Simulation summary

- α-cristobalite SiO2(101) with 2.4 OSiMe3 and 2.4 OH per nm², reaction O-H* + AlMe3 → O-AlMe2* + CH4 (first ligand exchange), 1.63 nm² cell: transition-state theory on HSE06-D3(BJ)//r2SCAN+rVV10 (remark: r2SCAN+rVV10 missed its lab check on barriers) log_10 k(300 °C) for barrier crossing by the adsorbed reactant (k in s⁻¹) 7.7, log_10 k(400 °C) for barrier crossing by the adsorbed reactant (k in s⁻¹) 8.2
- NH₂/NH-terminated β-Si₃N₄(0001) (6.0 and 6.0 nm⁻², respectively), reaction N-H* + YCp3 → N-Y(C5H5)2* + CpH (first ligand exchange), calculated in a cell of 1.50 square nanometers: transition-state theory on r2SCAN+rVV10 (remark: this method missed its lab check on barriers) log_10 k(100 °C) for barrier crossing by the adsorbed reactant (k in s⁻¹) -9.2, log_10 k(200 °C) for barrier crossing by the adsorbed reactant (k in s⁻¹) -4.6, log_10 k(300 °C) for barrier crossing by the adsorbed reactant (k in s⁻¹) -1.6, log_10 k(400 °C) for barrier crossing by the adsorbed reactant (k in s⁻¹) 0.5
- otherwise Cl-covered Si(001)-2×1, reaction Si3H8(g) → Si3H7* + H* (dissociative adsorption) at the two atoms of one dimer (bare Si and bare Si), 2.36 nm² cell: transition-state theory on HSE06-D3(BJ)//r2SCAN+rVV10 (remark: r2SCAN+rVV10 missed its lab check on barriers) log_10 k(800 °C) for barrier crossing by the adsorbed reactant (k in s⁻¹) 11.2, log_10 k(1000 °C) for barrier crossing by the adsorbed reactant (k in s⁻¹) 11.3